When polar Pca2₁ HfO₂ containing In on 6.25% of cation sites together with compensating O-site vacancies on 1.56% of O sites (zero stress, one Hf₃₀In₂O₆₃ special quasirandom structure (SQS)) is calculated with r²SCAN, the mean static dielectric constant at fixed strain is 21.3, the static relative permittivity εr along the long axis a at constant strain is 18.8, the εb at fixed strain (static) is 22.8 and the static dielectric constant along the polar c axis at fixed strain is 22.2.
We ran r²SCAN on polar orthorhombic (Pca21) HfO2 with La on 6.25% of the cation sites and compensating vacancies on 1.56% of the O sites ((001) film at +2% biaxial strain, one quasi-random Hf30La2O63 cell) (remark: not checked against measurements) and found that its mean static dielectric constant at fixed strain is 26.0, its static dielectric constant perpendicular to the film plane at constant strain is 27.0, its mean optical dielectric constant is 4.65, its static relative permittivity εr along the long axis a at constant strain is 21.7, its εb at fixed strain (static) is 29.1 and its static dielectric constant along the polar c axis at fixed strain is 27.0.
When a perovskite SrTiO₃ supercell of 4 formula units with 1 Sr replaced by Bi and another 1 by Na (0 K clamped monodomain response, lowest-energy atomic arrangement found, zero-stress geometry in Pm, axes apc ≤ bpc ≤ cpc) is calculated with r²SCAN+rVV10 with PBEsol's Born charges and ε∞ (remark: this method missed its lab check; the cell is polar, so this may be a frozen ferroelectric's response; omits the quantum motion that keeps real SrTiO3 non-polar), the orientationally averaged static dielectric constant is 56.5, the static k-value in the a direction is 65.2, the b-axis static dielectric constant is 74.3 and the static permittivity parallel to the c axis is 30.1.
We ran LDA on monoclinic (P21/c) ZrO2 with Co on 3.12% of the cation sites and compensating vacancies on 1.56% of the O sites (stress-free, one quasi-random Zr31CoO63 cell) (remark: the gap is narrow, which makes responses unsure) and found that its mean static dielectric constant at fixed strain is 19.3, its minimum principal static dielectric constant (clamped, constant strain) is 15.9, its intermediate principal static dielectric constant at constant strain is 20.2 and its largest principal static relative permittivity ε^S is 21.7.